DFT results

## α-cristobalite SiO2(101) with 4.9 single silanols per nm², C atom (in C4H10AlO4; bonded to H, O and 2 C) of the adsorbed product of the step O-AlMe(OiPr)* + O3 → O-Al(OiPr)(CH2-OOOH)* (earlier: AlMe2(OiPr) monomer binds at O-H and loses Me as CH4), coverage 0.61 per nm²
PBEsol ΔSCF on r2SCAN+rVV10 geometries results
remark: its lab check passed, but had no case like this; the product may have lower forms
C 1s core-electron binding energy (CEBE) from the adsorbate-free substrate's vacuum level on a scale anchored to one measured line: 291.90 eV